Computed values

| Formula | Space group | System | Method | Remark | Lowest optical phonon at the zone centre (negative if imaginary) [cm⁻¹] |
|---|---|---|---|---|---|
| Au3AgO2 | R-3m | - | DFT-PBEsol | - | 60.49 |
| Sc3InO6 | Pm | - | SevenNet-0 (machine-learned potential) | - | 97.33 |
| marcasite FeS2 | Pnnm | -0.8% uniaxial strain along [001] | PET-MAD-S 1.6+D3(BJ) (machine-learned potential) | - | 202.2 |
| NiAlCo2 | P-6m2 | - | EAM (force field) | doubtful: it relaxed to a cell whose proportions differ from the given one's by over 8% | 87.32 |